DFT results

compound & space group & case & functional & remark & result & experiment \\
\hline
Rb2TeO3 & P-3 & - & HSE06 & - & computed band-gap energy 4.84 eV & - \\
Hf2NiAl3 & P63/mmc & (11-20) surface & r²SCAN & - & surface energy per unit area 1.94 J/m² & - \\
monoclinic InAl$_{31}$Ge$_{16}$S$_{16}$ & P2, No. 3 & - & r²SCANh & - & volume 21.9 Å3/atom & - \\
μ-Nb6Co7 & R-3m & - & r²SCAN & - & modulus of elasticity in shear 80 GPa; modulus of elasticity in tension 211 GPa & - \\
trigonal ditantalum nitride & P$\bar{3}$1m, No. 162 & no spin & r²SCAN & - & ρ 15.67 g cm⁻³; cohesive energy 7.94 eV per atom; D(E$_{F}$) 0.293 per eV per atom & Ta2N (P63/mmc): cohesive energy = 7.98 eV per atom (atomization enthalpy at 298 K, thermochemical cycle); Ta2N (hexagonal): density = 15.78 g/cm³ \\
orthorhombic LuNiRu(103) surface & Imma, No. 74 & no spin & r²SCAN & - & surface energy per unit area 2.06 J/m² & - \\
trigonal Ti$_{9}$C$_{2}$N$_{4}$ & P$\bar{3}$c1, No. 165 & dilute Ga solute & r²SCAN & - & Ga solution enthalpy 1.69 eV; solution enthalpy ΔH$_{sol}$ of Ga at the solid solubility limit 2.82 eV; Ga solute misfit volume ΔV 14.2 Å³ & - \\
orthorhombic LuMg$_{4}$Ga$_{2}$ & Cmmm, No. 65 & - & r²SCAN & - & modulus of elasticity in shear 31 GPa; modulus of elasticity in tension 78 GPa & - \\
orthorhombic Sc$_{5}$Ni$_{4}$Si$_{6}$ & Immm, No. 71 & N$_{i}$ & r²SCAN & - & binding energy E$_{b}$ of one inserted N atom 0.70 eV; change in cell volume induced by one extra nitrogen atom 3.4 Å³; change in total magnetization of the cell upon insertion of one N atom 0.00 μB & - \\
triclinic Li$_{3}$Ni$_{5}$O$_{10}$ & P1, No. 1 & - & r²SCAN+U+rVV10 & - & heat of formation -1.24 eV per atom & - \\
alpha-gallia & R$\bar{3}$c, No. 167 & - & HSE06 & - & electron complexity factor (HSE06) 1; m$_{e}$* (HSE06, lightest direction) 0.26 m₀; effective mass m* of electrons along the axis of largest mass from the HSE06 hybrid functional 0.27 m₀; assured Fermi surface complexity factor for electrons from HSE06 1; assured HSE06 electron DOS effective mass 0.26 m₀; min[E$_{CB2}$(k) − E$_{CB1}$(k)] for k near the CBM (HSE06, up to 5 eV) 4.02 eV & - \\
rhombohedral Bi$_{3}$InTe$_{6}$ & R3m, No. 160 & - & r²SCAN+rVV10 & - & ρ 7.35 g cm⁻³; energy above the lowest-energy combination of other phases 13 meV/atom; cohesive energy 2.83 eV per atom & - \\
monoclinic Sr$_{2}$Sn(OH)$_{8}$ & P2$_{1}$/c, No. 14 & - & HSE06 & - & computed band-gap energy 5.80 eV & - \\
orthorhombic Sc$_{2}$MgIr$_{3}$(131) surface & Cmmm, No. 65 & - & r²SCAN & - & electron work function 4.28 eV & - \\
orthorhombic Ba$_{3}$Y$_{2}$O$_{6}$ & Cmce, No. 64 & - & r²SCAN+rVV10 & - & volume 18.5 Å3/atom & - \\
monoclinic Hf$_{4}$C$_{3}$ & C2/c, No. 15 & - & r²SCAN & - & heat of formation -0.99 eV per atom & - \\
rhombohedral Ti$_{4}$C$_{3}$O & R$\bar{3}$m, No. 166 & element: C & r²SCAN & - & average screening-induced shift of the carbon 1s level -1.27 eV & - \\
tetragonal Ho$_{5}$InTe$_{4}$ & I4/m, No. 87 & neutral V$_{Te}$ & r²SCAN+rVV10 & 4f moments left out & change in net magnetic moment per vacancy 0.00 μB & - \\
monoclinic gold(III) phosphate & C2/c, No. 15 & - & HSE06 & - & min[E$_{CB2}$(k) − E$_{CB1}$(k)] for k near the CBM (HSE06, up to 5 eV) 0.31 eV & - \\
NdScO3 & Pnma & - & r²SCAN+rVV10 & - & ρ 6.12 g cm⁻³; energy above the lowest-energy combination of other phases -63 meV/atom & density = 6.122 g/cm³ (perovskite, from unit-cell volume) \\
rhombohedral CdGaSbTe & R3m, No. 160 & - & r²SCAN & no self-trapped carrier was found & self-trapping energy for holes 0.00 eV & - \\
trigonal Ag$_{2}$MoBr$_{6}$(10$\bar{1}$0) surface & P$\bar{3}$1c, No. 163 & - & r²SCAN+rVV10 & - & ΔE$_{ads}$(CO) with the XC functional of this run -0.305 eV & - \\
Y4BSe3 & R-3m & (01-15) surface & RPBE & - & RPBE adsorption energy of N -2.30 eV & - \\
triclinic Co$_{13}$Pt$_{2}$ & P$\bar{1}$, No. 2 & - & r²SCAN & - & ρ 10.93 g cm⁻³; energy above the lowest-energy combination of other phases 40 meV/atom; cohesive energy 4.88 eV per atom; D(E$_{F}$) 0.79 per eV per atom & - \\